Simulation summary

Formula & Space group & Method & Remark & Orientationally averaged effective hole mass (harmonic average) [m_e] \\
\hline
Sr3MgCo2O6 & C2 & r2SCAN & not the ground state; doubtful & 6.195 \\